With DFT (r2SCAN), we obtain for monoclinic Ga2AlAsTe3 in Cm a modulus of elasticity in shear of 26 GPa and a tensile modulus of 64 GPa.

With r²SCANh, we obtain for trigonal La3Ga5SiO14 in P3 an ε_∞ of 3.56, a frequency of the lowest-lying optic mode at the zone centre of 62 cm^-1 and a highest Γ-point phonon frequency including LO–TO splitting of 998 cm^-1.

Calculations on Hf2Zr2AuC3 in P63/mmc with DFT (r2SCAN) yield an average interband ε_2 from 800 to 2500 nm of 31.4, a mean absorption cross section per unit volume of a small sphere in water at wavelengths from 700 to 1350 nm of 5.6 μm² per μm³ and a mean absorption cross section per unit volume of a small sphere in water at wavelengths from 400 to 700 nm of 17.0 μm² per μm³.

With DFT (r2SCAN), we obtain for orthorhombic LiSc4Ge4 in Pnma a bulk modulus K of 83 GPa.

With DFT (r2SCAN), we obtain for Cu2MgSnS4 in I-42m a mean atomic volume of 20.6 Å³/atom.

With DFT (r2SCAN), we obtain for CuMg3O4 in I4/mmm a mean atomic volume of 9.3 Å³/atom.

With r²SCAN+rVV10, we obtain for Hg2CdSe3 in Imm2 a magnetic moment of 0.00 μB/atom.

Calculations on Mg2Ga2Te5 in P-3m1 with hybrid DFT (HSE06) yield a calculated minimum direct band gap of 0.77 eV, a calculated band gap with SOC of 0.50 eV, a mass per unit volume of 4.90 g/cc and an energy relative to competing phases of 35 meV atom⁻¹.

Calculations on K2TlGdI6 in C2 with r²SCAN+rVV10 yield a formation energy from the elements of -1.44 eV per atom.

Calculations on orthorhombic YCoGe in Pnma with DFT (r2SCAN) yield a bulk modulus K of 94 GPa.

Calculations on the (0001) surface of Y2In in P63/mmc with r²SCAN+rVV10 yield a work function Φ of 2.88 eV.

Calculations on rhombohedral CdAlSbS in R3m with G0W0 from r²SCAN yield a calculated G0W0 band gap to which the spectrum is shifted of 1.29 eV and a calculated QP gap at the G0W0 level of 1.29 eV.